First-principles data

r²SCAN gives Co with Mg in solid solution (400 K) a free energy of solute segregation to grain boundaries of -0.624 eV, a most negative segregation energy of -1.024 eV and a misfit volume ΔV of 4.742 Å3.